Computed values

AgCuNiSn in R-3m, neutral Sn vacancy (next to 2 Cu and 6 Ni), 32-atom cell, from the pure elements by HSE06 (remark: doubtful: it includes the strain energy of another functional's geometry) → E_f 1.46 eV
BaMg2As2 in I4/mmm, neutral interstitial lithium atom, 45-atom supercell, referenced to the pure elements by PET-OMat-S (machine-learned potential) → E_f 0.73 eV
AuCu4 in Immm, neutral gold on the copper site (next to 1 Au and 11 Cu), 35-atom supercell, Cu-rich conditions by BEEF-vdW (remark: doubtful: it includes the strain energy of another functional's geometry) → E_f 0.22 eV
CoZnSb in F-43m, neutral cobalt vacancy, 24-atom supercell, referenced to the pure elements by r²SCAN → E_f -0.14 eV
PbSnTe2 in R3m, neutral tin on the lead site, 28-atom supercell, referenced to the pure elements by r2SCAN+rVV10 (remark: doubtful: it includes the strain energy of another functional's geometry) → E_f 0.44 eV
Mo4SSe6Te in Pm, neutral molybdenum vacancy (site 4 of 4), 24-atom supercell, referenced to the pure elements by r2SCAN+SOC (remark: doubtful: it includes the strain energy of another functional's geometry) → E_f 5.12 eV
Ti6FeGe2 in P-62m, neutral germanium vacancy, 27-atom supercell, referenced to the pure elements by r²SCAN → E_f 3.77 eV
La2Rh3AuGa4 in P-4m2, neutral gold on the lanthanum site, 30-atom supercell, referenced to the pure elements by r²SCAN → E_f 3.30 eV
MgZn5S4Se2 in Cm, neutral selenium on the zinc site (site 5 of 5), 24-atom supercell, referenced to the pure elements by r2SCAN+D4 → E_f 4.21 eV
Mg3AuN in Pm-3m, neutral N vacancy, 40-atom cell, from the pure elements by r²SCAN (remark: doubtful) → E_f 1.49 eV
TaIr2Ga in P4/mmm, neutral interstitial hydrogen atom, 32-atom supercell, referenced to the pure elements by LDA (remark: doubtful: it includes the strain energy of another functional's geometry) → E_f -0.32 eV
Ta3Mo in P4/nmm, neutral Mo vacancy, 32-atom cell, Ta-rich by optB88-vdW (remark: doubtful: it includes the strain energy of another functional's geometry) → E_f 2.43 eV
InGaAl2Sb4 in Amm2, neutral antimony vacancy (site 2 of 6), 32-atom supercell, referenced to the pure elements by r²SCAN → E_f 3.17 eV
Ta5GaSi2 in I4/mcm, neutral silicon on the gallium site, 32-atom supercell, referenced to the pure elements by HSE06 (remark: doubtful: it includes the strain energy of another functional's geometry) → E_f -0.68 eV
Ca2Ni3CuGa4 in P-4m2, neutral nickel vacancy (5-fold site), 30-atom supercell, referenced to the pure elements by LDA (remark: doubtful: it includes the strain energy of another functional's geometry) → E_f 0.86 eV
ZrV3C4 in R-3m, neutral carbon vacancy (next to 3 V and 3 Zr), 32-atom supercell, referenced to the pure elements by OFR2 (remark: doubtful: it includes the strain energy of another functional's geometry) → E_f 0.66 eV